DFT results

* Ca2MgTe2S (space group Immm, no. 71): r²SCAN (remark: doubtful: the cell and its end members may not have kept one structure) E_mix (ref. Ca2MgS3 and Ca2MgTe3, both Immm) 43.79 meV atom⁻¹
* Ca2MgTeS2 (space group Immm, no. 71): r²SCAN (remark: doubtful: the cell and its end members may not have kept one structure) E_mix (ref. Ca2MgS3 and Ca2MgTe3, both Immm) 67.51 meV atom⁻¹